Computed values

According to r2SCAN+rVV10, one Pt atom on free-standing pristine monolayer GaSe (remark: not checked against measurements) has a barrier to pass through the sheet from its deepest site of 2.11 eV.